- MnFe₂Co₄Ni₅ (#47): vdW-DF density of states N(E) averaged over approximately EF ± 0.4 eV 1.003 states/eV per atom, spin polarization around the Fermi energy -18.59 %, largest local magnetic moment (spin contribution) 2.738 μB
- ReMoO₆ (#123), (001) biaxial strain, ε = +2.4%: DFT-PBEsol density of states N(E) averaged over approximately EF ± 0.2 eV 0.167 states/eV per atom, direction-averaged in-plane stress σip (positive for tension) 13.80 GPa
- Zn₂Ge₂N₃Cl₃ (#146): HSE06@PBE calculated energy band gap 2.48 eV
- InGa₃Se₃S (#156), (0001) biaxial strain, ε = +2.25%: DFT (LDA) calculated minimum vertical band gap 0.215 eV